According to r²SCAN+rVV10 with PBEsol's Born charges and ε∞, a NaCl-type MgO–BeO superlattice with (111) orientation (4 and 2 cation planes in turn, stress-free, space group P1, pseudocubic axes a ≤ b ≤ c, single domain at 0 K and fixed strain) (remark: not checked against measurements; the rock-salt cell is partly reconstructed; functionals give different space groups; r2SCAN+rVV10 misses the rise in permittivity seen in real (Be,Mg)O films) has a lowest principal static dielectric constant of 8.26, an intermediate principal static dielectric constant of 10.8 and a largest eigenvalue of the static dielectric tensor of 12.0.
According to r²SCAN+rVV10, ZnMe2 adsorbed on bare C54-TiSi2(001) (molecular adsorbate, areal density 0.64 nm⁻²) (remark: the thin slab distorts; the surface is metastable, as it has a lower form) has a slab deformation energy of 0.37 eV, an energy cost of distorting the adsorbate from its free geometry to its adsorbed geometry of 0.86 eV, an interaction energy between the distorted adsorbate and distorted surface of -3.27 eV and a ΔE_c,nl on adsorption (nonlocal dispersion term) of -0.37 eV.
According to RPA@PBEsol//r²SCAN+rVV10, the reaction HCl(g) → HCl(surface, split or whole) on Si0.5Ge0.5(100)-(2×1), each dimer atom carrying one H, after 3.3 HCl per nm² have adsorbed (1.23 nm² surface cell) (remark: r2SCAN+rVV10 missed its lab check on metals; a rebuilt layer, which a real surface needn't reach; one random arrangement of the alloy) has a mean energy of reaction for building up this coverage from zero of -0.71 eV.
At the rev-vdW-DF2 level, Ni atom occupying the N lattice site of a freestanding h-BN single layer (remark: the conduction band edge is a weakly bound state; such values missed their lab check) shows a (+/0) thermodynamic transition level below the conduction band edge of 3.00 eV and a (0/-) thermodynamic transition level below the conduction band edge of 0.38 eV.
At the DD-RSH-CAM level, a Cr atom occupying a Zr lattice site in polar orthorhombic ZrO2 (remark: less sure for a partly filled d or f shell; a charge may not be stable; the carriers may be the host's own; this method missed its lab check) shows a (2-/3-) thermodynamic transition level above the valence band edge of 6.27 eV and a (2-/3-) thermodynamic transition level below the conduction band edge of 0.19 eV.
According to rev-vdW-DF2//r²SCAN+rVV10, the etch step (*O)2SiF2 + HF(g) → (*O)SiF3 + *OH (HF breaking the Si-O back bond; once the site has reacted with 1 HF) on amorphous SiO2 with an OH coverage of 4.1 nm⁻² (initial first coordination shell of one Si: F at 1.57, 1.57 Å and O at 1.61, 1.61 Å, in-plane cell area 1.45 nm²) (remark: not checked against measurements; one patch of a glass that a learned potential made; one site of one small amorphous model; the surface is metastable, as it has a lower form) has an adsorption energy before reaction (negative if bound) of -0.69 eV, a reaction energy relative to the separated reactants of -0.50 eV and a product energy relative to the isolated reactants, at the most favourable site found of -0.58 eV.
According to HSE, a Ge dangling bond with mixed back-bonding (two Si, one Ge) near SiO2-covered relaxed Si0.25Ge0.75(001) (in the Si0.25Ge0.75, 1.4 Å away from interface 1) (remark: one site in one model) has a total spin moment in charge state 0 of 1 μ_B, a nearest-neighbor distance of the Ge atom, to Si, charge state 0 of 2.375 angstrom, an IAO charge on the germanium atom (q = 0) of -0.05 e and a max. Hirshfeld spin per atom (Ge, q = 0) of 0.53 μ_B.
According to rev-vdW-DF2, Ru(CO) adsorbed on Ru(0001) precovered with 3.9 N per nm² (1.02 nm² cell) (remark: the search may have missed a lower arrangement of the layer) has a Bader charge on the adsorbate (net) of 0.26 e, an adsorption-induced work function change of -0.16 eV and an ω_max of the adsorbate (harmonic) of 1933 1/cm.